Calculated properties

Q: What does r2SCAN meta-GGA give for a dilute Ag impurity in V2B3 (#63)?
A: The heat of solution of Ag is 3.46 eV, the heat of solution of Ag at saturation is 3.46 eV and the change of volume by one atom of Ag is 5.3 Å³.

Task: estimate the r2SCAN meta-GGA result for a dilute Ag solute in A15 Nb3Ge (Pm-3n).
Answer: heat of solution of Ag 0.59 eV, heat of solution of Ag at saturation 0.59 eV and change of volume by one atom of Ag 3.7 Å³